Compound	System	Theory	Remark	Standard Gibbs free energy change at 25 °C [kJ/mol]
aqueous conversion of [Sn(NH3)3(H2O)2]²⁺ (roughly square pyramidal, singlet) to [Sn(NH3)3(H2O)]²⁺ (seesaw, singlet)	stoichiometry completed with H₂O(l)	ωB97M-V/SMD//B3LYP-D4 with no outer waters	not checked against measurements	-5.1
the aqueous conversion of [TiF5(H2O)]⁻ (octahedral, singlet) to [TiF5]⁻ (trigonal bipyramidal, singlet)	balanced by liquid water	ωB97M-V/SMD//B3LYP-D4 with no outer waters	not checked against measurements	12.3
aqueous conversion of [Y(SO4)(H2O)7]⁺ (square antiprismatic, singlet, ligand bound by 1 sulfuryl O) to [Y(SO4)(H2O)6]⁺ (square antiprismatic, singlet, ligand bound by 2 sulfuryl O)	balanced by liquid water; ligand, in any protonation state: sulfate	PBE0-D3(BJ)/SMD//B3LYP-D4 with no outer waters	not checked against measurements	-0.3
aqueous conversion of [ZnCl2(H2O)2] (tetrahedral, singlet) to [ZnCl2(H2O)4] (octahedral, singlet)	stoichiometry completed with H₂O(l)	ωB97M-V/SMD//B3LYP-D4 with 12 explicit outer waters and a learned potential's vibrations	not checked against measurements; unsure by about 10 kJ/mol	9.0
aqueous conversion of [Hf(C2H4NO2)(OH)4]⁻ (distorted octahedral, singlet, ligand bound by 1 amine N and 1 carboxyl O) to [Hf(C2H4NO2)(OH)4(H2O)]⁻ (pentagonal bipyramidal, singlet, ligand bound by 1 amine N and 1 carboxyl O)	balanced by liquid water; ligand, in any protonation state: glycinate	ωB97M-V/SMD//B3LYP-D4 with no outer waters	not checked against measurements	24.8
aqueous conversion of [ScF(OH)(H2O)4]⁺ (octahedral, singlet) to [ScF(OH)(H2O)5]⁺ (pentagonal bipyramidal, singlet)	stoichiometry completed with H₂O(l)	PBE0-D3(BJ)/SMD//B3LYP-D4 with no outer waters	not checked against measurements	24.6
the aqueous conversion of [MoO2(C2H2O4)(C2O4)(OH)]⁻ (distorted octahedral, singlet, ligand bound by 3 carboxyl O, protonated at carboxyl O ×2) to [MoO2(C2HO4)(C2O4)(H2O)]⁻ (octahedral, singlet, ligand bound by 3 carboxyl O, protonated at carboxyl O)	balanced by liquid water; ligand, in any protonation state: oxalate	ωB97M-V/SMD//B3LYP-D4 with no outer waters	not checked against measurements	5.2
the aqueous conversion of [Cd(C2H8N2)(H2O)4]²⁺ (octahedral, singlet, ligand bound by 2 amine N) to [Cd(C2H8N2)(H2O)2]²⁺ (tetrahedral, singlet, ligand bound by 2 amine N)	balanced by liquid water; ligand, in any protonation state: ethylenediamine	PBE0-D3(BJ)/SMD//B3LYP-D4 with no outer waters	not checked against measurements	15.5
aqueous conversion of [Ba(H3SiO4)(H2O)7]⁺ (dodecahedral, singlet, ligand bound by 1 OH, protonated at O ×2 and coordinated O) to [Ba(H3SiO4)(H2O)8]⁺ (capped square antiprismatic, singlet, ligand bound by 1 OH, protonated at O ×2 and coordinated O)	balanced by liquid water; ligand, in any protonation state: silicate	ωB97M-V/SMD//B3LYP-D4 with no outer waters	not checked against measurements	5.9
the aqueous conversion of [Si(OH)3(H2O)2]⁺ (trigonal bipyramidal, singlet) to [Si(OH)3(H2O)]⁺ (tetrahedral, singlet)	balanced by liquid water	LC-ωPBE-D3(BJ)/SMD//B3LYP-D4 with no outer waters	not checked against measurements	6.8
aqueous conversion of [Pb(C3H4N2)(OH)(H2O)2]⁺ (seesaw, singlet, ligand bound by 1 ring N, protonated at ring N) to [Pb(C3H3N2)(H2O)3]⁺ (seesaw, singlet, ligand bound by 1 ring N)	balanced by liquid water; ligand, in any protonation state: imidazole	ωB97M-V/SMD//B3LYP-D4 with no outer waters	not checked against measurements	18.5
aqueous conversion of [GeF2(OH)2(H2O)2] (octahedral, singlet) to [GeF2(OH)2] (tetrahedral, singlet)	stoichiometry completed with H₂O(l)	LC-ωPBE-D3(BJ)/SMD//B3LYP-D4 with no outer waters	not checked against measurements	-23.7